Computed values

[PBE] WO3 (Cmcm), ε_biax = +2.4% in the (010) plane, all other strains zero (remark: doubtful): hole effective mass (harmonic mean over directions) = 1.786 m_0
[rev-vdW-DF2] Sc4Se3Te3 (P2/m): volume = 27.2 Å³/atom